Computed values

Calculations on the (0001) facet of Sc-Sn compound Sc3Sn (space group #194) with r2SCAN meta-GGA yield a surface energy of 1.17 J/m².